Calculated properties

According to r²SCAN+D3(BJ), bismuth diselenide (BiSe<sub>2</sub>) (#12) (-3.6% strain along the [010] axis, no transverse cell relaxation) has a directionally averaged hole effective mass (harmonic mean) of 0.245 mₑ, a strain energy of 8.803 meV/atom and a uniaxial stress (+ tensile, − compressive) of -2.852 GPa. At the PBEsol+U+SOC level, iron(II) pyrophosphate (Fe<sub>2</sub>P<sub>2</sub>O<sub>7</sub>) (#12) shows a maximum site-projected spin moment of 3.837 Bohr magnetons and a maximum absolute m<sub>orb</sub> over all atomic sites of 0.036 Bohr magnetons. At the PBEsol+DMFT level, ScFeC2 (Amm2) shows a maximum dynamically screened moment of a d shell in the paramagnetic state of 0.506 Bohr magnetons, a maximum instantaneous local moment of a d shell of 1.783 Bohr magnetons and a QP mass enhancement of 1.533. At the PBEsol level, Ag<sub>2</sub>CuInS<sub>4</sub> (#121) (biaxially strained by +1.6% in the (001) plane) shows a strain energy of 1.597 meV/atom and a mean in-plane normal stress in the tension-positive convention of 0.724 GPa.